Simulation summary

Within MACE-MPA-0 (machine-learned potential), MnFe2Co4Ni5 (Pmm2) is found to have a min. optical phonon freq. at Γ (imag. as negative) of 107.0 cm^-1. magnesium silicon arsenide (R-3m, #166) (ε_biax = +3% in the (0001) plane, all other strains zero) was studied in MACE-MPA-0 (machine-learned potential), where its min. optical phonon freq. at Γ (imag. as negative) equals 105.9 cm^-1. Within PET-OMAD-S+D3(BJ) (machine-learned potential), InGaSe₂ (indium gallium selenide) (P-3m1, #164) (-2.4% (0001) biaxial strain) is found to have a min. optical phonon freq. at Γ (imag. as negative) of 21.52 cm^-1. When ZrO2 (tetragonal, P42/nmc) is measured, the refractive index is 2.05 (film, visible region, approximate). When unstrained ZrO2 (phase not stated) is measured, the size of the birefringence is 0.07. When unstrained ZrO2 (tetragonal, P42/nmc) is measured, the electronic permittivity is 4.9 (orientation average). Within DFT-PBE, tetragonal zirconia (ε_biax = +3% in the (001) plane, all other strains zero) is found to have a min. optical phonon freq. at Γ (imag. as negative) of -58.52 cm^-1, an ε∞ (isotropic average) of 5.538, a long-wavelength index of refraction (isotropic average) of 2.353 and a refractive index difference ne − no of -0.234. Within PET-OMat-S+D3(BJ) (machine-learned potential), wurtzite boron phosphide is found to have a min. optical phonon freq. at Γ (imag. as negative) of 209.7 cm^-1. Within PET-OMat-S (machine-learned potential), CuAu-ordered Ga₂PAs is found to have a min. optical phonon freq. at Γ (imag. as negative) of 83.61 cm^-1. Al₂PSb (P-4m2, #115) was studied in rev-vdW-DF2, where its min. optical phonon freq. at Γ (imag. as negative) equals 97.17 cm^-1. Within DFT-PBE, La₂SSe₂ (P-6m2, #187) (-1.5% (10-10) biaxial strain) is found to have a min. optical phonon freq. at Γ (imag. as negative) of -44.42 cm^-1, an ε∞ (isotropic average) of 5.986 and a long-wavelength index of refraction (isotropic average) of 2.447. Zn₂Cd₃S₄Se (R3m, #160) was studied in PET-OMat-S (machine-learned potential), where its min. optical phonon freq. at Γ (imag. as negative) equals 30.92 cm^-1. Within PET-OMat-S (machine-learned potential), Al₃GaN₄ (aluminum gallium nitride) (Pm-3m, #221) (at 8 GPa) is found to have a min. optical phonon freq. at Γ (imag. as negative) of 216.3 cm^-1. CdHgBe₃Se₅ (cadmium mercury beryllium selenide) (Imm2, #44) was studied in PET-MAD-S 1.6 (machine-learned potential), where its min. optical phonon freq. at Γ (imag. as negative) equals 30.15 cm^-1. Within DFT (r2SCAN), xenotime yttrium phosphate (I4₁/amd, #141) (shear strain of +6.75% between the [100] and [001] directions) is found to have a min. optical phonon freq. at Γ (imag. as negative) of 113.1 cm^-1. L21 SnCo₂Ti was studied in DFT (r2SCAN), where its min. optical phonon freq. at Γ (imag. as negative) equals 211.9 cm^-1. CdHgTe₂ (cadmium mercury telluride) (P3m1, #156) (-3% uniaxial deformation along [11-20]) was studied in PBEsol+D3, where its min. optical phonon freq. at Γ (imag. as negative) equals 19.41 cm^-1. C15 V₂Zr (Fd-3m, #227) was studied in DFT (r2SCAN), where its min. optical phonon freq. at Γ (imag. as negative) equals 42.60 cm^-1. Ca₂TiSnO₆ (calcium titanium tin oxide) (P4/mmm, #123) was studied in MACE-MPA-0 (machine-learned potential), where its min. optical phonon freq. at Γ (imag. as negative) equals -217.1 cm^-1. Within MACE-MPA-0 (machine-learned potential), NiCuSn₂ intermetallic (P3m1, #156) is found to have a min. optical phonon freq. at Γ (imag. as negative) of 46.86 cm^-1. Within PET-OMat-S (machine-learned potential), a two-dimensional crystal of CdZnCl₄ (cadmium zinc chloride) is found to have a min. optical phonon freq. at Γ (imag. as negative) of 52.44 cm^-1. Within PET-OMat-S (machine-learned potential), Li₂AgPb intermetallic (F-43m, #216) is found to have a min. optical phonon freq. at Γ (imag. as negative) of 102.2 cm^-1. KNaTa₂S₆ (potassium sodium tantalum sulfide) (P4/mmm, #123) was studied in DFT-PBEsol, where its min. optical phonon freq. at Γ (imag. as negative) equals -32.02 cm^-1. When unstrained HfO2 (phase not stated) is measured, the electronic permittivity is 4 (refractive index squared). Within DFT-PBE, anatase hafnium oxide (-1% (001) biaxial strain) is found to have a min. optical phonon freq. at Γ (imag. as negative) of 115.5 cm^-1 and an ε∞ (isotropic average) of 4.071. zirconium silicate (Cmmm, #65) (at the lattice parameters of GeSiO₄) was studied in rigid-ion Morse (force field), where its min. optical phonon freq. at Γ (imag. as negative) equals -158.0 cm^-1. Experimentally, unstrained LiI (Fm-3m) has a refractive index of 1.96 (at 470 nm, Eu-activated). Experimentally, unstrained LiI (phase not stated) has an electronic permittivity of 3.8 (square of refractive index). Within DFT-PBE, wurtzite lithium iodide (ε_biax = +2.4% in the (0001) plane, all other strains zero) is found to have a min. optical phonon freq. at Γ (imag. as negative) of 34.69 cm^-1, an ε∞ (isotropic average) of 3.078, a long-wavelength index of refraction (isotropic average) of 1.754 and a refractive index difference ne − no of 0.014. Within PET-OMAD-S (machine-learned potential), Al₂In₄As₅Sb (Cm, #8) is found to have a min. optical phonon freq. at Γ (imag. as negative) of 40.18 cm^-1. Within DFT-PBE, Heusler InCu₂Lu (at 5 GPa) is found to have a min. optical phonon freq. at Γ (imag. as negative) of 126.7 cm^-1. As measured, unstrained MgCO3 (magnesite, R-3c) has a refractive index of 1.65 (orientation-averaged, visible, relative to air). Within DFT-PBE, magnesite (magnesium carbonate) (R-3c, #167) (+1.2% uniaxial deformation along [11-20]) is found to have a min. optical phonon freq. at Γ (imag. as negative) of 200.3 cm^-1, an ε∞ (isotropic average) of 2.740 and a long-wavelength index of refraction (isotropic average) of 1.655. Within PET-OMat-S (machine-learned potential), RuCoNiSi₆ (ruthenium cobalt nickel silicide) (I4mm, #107) is found to have a min. optical phonon freq. at Γ (imag. as negative) of 117.0 cm^-1. Al₃Sb₂Bi (I-4m2, #119) was studied in DFT-PBE, where its min. optical phonon freq. at Γ (imag. as negative) equals 48.67 cm^-1. cubic perovskite potassium nickel trifluoride (Pm-3m, #221) was studied in DFT-PBE (remark: not the ground state), where its min. optical phonon freq. at Γ (imag. as negative) equals 126.4 cm^-1. GeSi₃ (Pmc2₁, #26) (shear strain of +4.5% between the [001] and [100] directions) was studied in PET-MAD-S 1.6 (machine-learned potential), where its min. optical phonon freq. at Γ (imag. as negative) equals 83.67 cm^-1. Within DFT (r2SCAN), rutile tin dioxide (P4₂/mnm, #136) (at 5 GPa) is found to have a min. optical phonon freq. at Γ (imag. as negative) of 98.03 cm^-1. Sn₂Cs₂Cl₃Br₃ (P4mm, #99) was studied in PET-OMat-S (machine-learned potential), where its min. optical phonon freq. at Γ (imag. as negative) equals -94.24 cm^-1.